First-principles data

When lanthanum yttrium oxide (P2₁/m, no. 11) is calculated with WC, the computed direct band gap is 3.039 eV.

When TaPt₂S₅Te (Cm, no. 8) is calculated with r²SCAN+D3(BJ)-ATM, the E_form is -0.59 eV atom⁻¹.

When BaCa₄Bi₂O₂ (Pmm2, no. 25) is calculated with HSE, the volume is 26.4 Å^3/atom.

When Cs₅AuO₂Te (P4/mmm, no. 123) is calculated with evGW0@PBEsol, the computed direct band gap is 2.459 eV.

When Ag2CuPSe4 (I-4) is calculated with MACE-MPA-0 (machine-learned potential), the B0 is 48 GPa.

When chromium diarsenide (Pnnm, no. 58) is calculated with DFT-LDA (remark: not the ground state), the max. atomic spin moment ms is 1.793 μ_B.

We ran HSE on Be₃ZnSeTe₃ (Pm, no. 6) (-1% isotropic strain within the (100) plane) (remark: without LO-TO splitting) and found that its top zone-centre optical mode is 534 cm-1.

We ran GGA-PBEsol on Hf₃TiN₄ (Pmmm, no. 47) and found that its room-temperature resistivity is 17.1 uOhm cm.